Simulation summary

Ti3Nb3Ge4 (C2), Sn at the Ge position (site 2 of 3), 1 in every 12 substituted | r²SCAN | length of lattice vector a: 9.681 Å | unit cell dimension b: 9.722 Å | c-axis length: 3.521 Å | mean distance between the dopant and its 9 nearest neighbours: 2.747 Å | volumetric strain based on volume per atom: 1.646 %
chalcopyrite magnesium silicon arsenide, Co at the Si position, 1 in every 10 substituted | DFT-LDA (remark: doubtful: it includes the strain energy of another functional's geometry) | ΔE_sub: 2.34 eV
La2Rh2Au(100) slab (P4/mbm), 3.7 Å thick film | GGA-PBEsol | WF: 2.88 eV
TiPdSi(001) slab (Pnma), 14.7 Å thick film | r²SCAN | mean nearest-neighbour (NN) spacing: 2.478 Å | film thickness measured between the outermost atomic centers: 13.27 Å | shortest interatomic distance: 2.395 Å